{"compound": "interstitial S atom located within the sheet of suspended single-layer Janus 2H-MoSSe", "method": "rev-vdW-DF2", "remark": "the same atoms are lower as another defect; such values missed their lab check", "charge-state transition level (0/-1) referenced to the VBM [eV]": 1.92, "charge-state transition level (0/-1) under the CBM [eV]": -0.30, "vacuum-referenced (0/-1) charge transition level [eV]": -3.95}
{"compound": "rhombohedral yttrium oxyfluoride", "space_group": "R3̄m, no. 166", "system": "Mo in an interstitial position (Moᵢ)", "method": "r2SCAN with HSE06 band edges", "remark": "a lower state may be missing; less sure for a partly filled d or f shell; the host's gap may be too narrow", "charge-state transition level (+2/+1) referenced to the VBM [eV]": 4.01, "charge-state transition level (+2/+1) under the CBM [eV]": 2.63, "charge-state transition level (+1/0) referenced to the VBM [eV]": 5.44, "charge-state transition level (+1/0) under the CBM [eV]": 1.20}
{"compound": "wurtzite gallium nitride", "system": "F–Al complex (F(N)–Al(Ga)), in its lowest form at each charge", "method": "HSE06 hybrid DFT", "remark": "its two charges lie on unlike sites or axes; not checked against measurements", "charge-state transition level (+2/0) referenced to the VBM [eV]": 2.58, "d(ET − EV)/dp, +2/0 level [meV/GPa]": -5, "pressure derivative of the (+2/0) level depth below the conduction-band minimum [meV/GPa]": 43}
{"compound": "rutile magnesium fluoride", "space_group": "P4₂/mnm, no. 136", "system": "Li at the Mg position (Li(Mg))", "method": "HSE06 hybrid DFT", "remark": "the host's gap may be too narrow; not checked against measurements", "charge-state transition level (0/-1) referenced to the VBM [eV]": 0.92, "charge-state transition level (0/-1) under the CBM [eV]": 8.55}
{"compound": "diamond cubic silicon", "system": "Te–Au complex (Te(Si)–Au(Si)), net spin 2 μB at charge +1 and 1 μB at charge 0", "method": "DD-r2SCAN", "remark": "the spin is unsure", "charge-state transition level (+1/0) referenced to the VBM [eV]": 0.47, "charge-state transition level (+1/0) under the CBM [eV]": 0.68}
{"compound": "m-hafnium oxide", "system": "Fe at the Hf position (Fe(Hf)), in its lowest form at each charge", "method": "r2SCAN meta-GGA", "remark": "not checked against measurements", "charge-state transition level (-1/-2) referenced to the VBM [eV]": 3.12, "d(ET − EV)/dp, -1/-2 level [meV/GPa]": 31, "pressure derivative of the (-1/-2) level depth below the conduction-band minimum [meV/GPa]": -25}
{"compound": "Mo_W–V_S complex in free-standing monolayer 2H-WS₂", "method": "r2SCAN+rVV10", "remark": "such values missed their lab check", "charge-state transition level (0/-1) referenced to the VBM [eV]": 1.63, "charge-state transition level (0/-1) under the CBM [eV]": 0.34, "vacuum-referenced (0/-1) charge transition level [eV]": -4.32}
{"compound": "α-quartz silica", "system": "Ag in an interstitial position (Agᵢ), net spin 1 μB at charge 0 and 0 μB at charge -1, in a metastable form at charge 0", "method": "DD-r2SCAN", "remark": "one charge is never the lowest (negative U)", "charge-state transition level (0/-1) referenced to the VBM [eV]": 5.71, "charge-state transition level (0/-1) under the CBM [eV]": 4.87}
{"compound": "Ti_ad on free-standing ML GaS", "method": "HSE06 hybrid DFT", "remark": "such values missed their lab check", "charge-state transition level (+2/+1) referenced to the VBM [eV]": 0.66, "charge-state transition level (+2/+1) under the CBM [eV]": 2.58, "vacuum-referenced (+2/+1) charge transition level [eV]": -6.12, "charge-state transition level (+1/0) referenced to the VBM [eV]": 1.65, "charge-state transition level (+1/0) under the CBM [eV]": 1.59, "vacuum-referenced (+1/0) charge transition level [eV]": -5.13}
{"compound": "As₂Se₃ (arsenic triselenide)", "space_group": "C2/m, no. 12", "system": "P at the As position (P(As)), on the 4i site with 3 Se neighbours at a mean 2.47 Å", "method": "r2SCAN+rVV10 with HSE06 band edges", "remark": "a charge may not be stable; the carriers may be the host's own; this method missed its lab check", "charge-state transition level (-2/-4) referenced to the VBM [eV]": 0.96, "charge-state transition level (-2/-4) under the CBM [eV]": 0.10}
{"compound": "zinc-blende Si₀.₅Ge₀.₅", "space_group": "F4̄3m, no. 216", "system": "H in an interstitial position (Hᵢ), an ordered alloy, in its lowest form at each charge", "method": "HSE06 hybrid DFT", "remark": "not checked against measurements", "charge-state transition level (+1/-1) referenced to the VBM [eV]": 0.50, "d(ET − EV)/dp, +1/-1 level [meV/GPa]": -29, "pressure derivative of the (+1/-1) level depth below the conduction-band minimum [meV/GPa]": 12}
{"compound": "Ti_Mo–V_Te complex in free-standing monolayer 2H-MoTe₂", "method": "r2SCAN+rVV10", "remark": "such values missed their lab check", "charge-state transition level (-1/-2) referenced to the VBM [eV]": 1.19, "charge-state transition level (-1/-2) under the CBM [eV]": -0.02, "vacuum-referenced (-1/-2) charge transition level [eV]": -3.89}